Computed values

Crystal; Symmetry; Case; Functional; Result
orthorhombic Cd3Hg2SeTe4(1 0 0) surface; Imm2; 6.8-Å-thick slab; HSE06; "mean distance to the closest neighbouring atom 2.744 Å; geometric slab thickness excluding atomic radii 5.028 Å; shortest interatomic contact 2.632 Å"
trigonal CaMg2PBi; P3m1; neutral Bi antisite on the P site, 45-site supercell; PBEsol; "theoretical max. energy gap near EF 0.620 eV; theoretical energy gap between occupied and unoccupied states 0.620 eV"
β-Ti3Au; -; Ti-site Pb, 1 in every 24 substituted; rev-vdW-DF2; DOS within ~0.4 eV of EF 1.112 states/eV per atom
AuSbTe; C2/c; (110) surface, 12.6 Å film; PBEsol; surface energy 0.31 J/m2